DFT results

According to PBEsol ΔSCF on r2SCAN+rVV10 geometries, a surface In atom (bonded to 5 O, and to N of the adsorbate; 0.9 Å below the adsorbate-free surface's top heavy atom) beside intact adsorbed aniline on pristine bixbyite-type In2O3(111) (surface concentration Γ = 0.56 nm⁻²) (remark: its calibration, in a metal, may not carry over) has an In 3d5/2 core ionization energy (relative to the vacuum level of the surface with no adsorbate, calibrated using one experimental peak) of 449.20 eV. According to r2SCAN ΔSCF on r2SCAN+rVV10 geometries, an In atom (in CH3In; bonded to C, and to 3 Pt of the surface) of reacted InMe3 (split into CH3In (on Pt) and 2 × CH3 (on Pt)) on clean (111) surface of platinum (surface concentration Γ = 0.94 nm⁻²) (remark: its lab check passed, but had no case like this; its calibration, in a metal, may not carry over; other products may be lower) has an In 3d5/2 core-level binding energy relative to E_F (calibrated against one experimental peak) of 443.87 eV.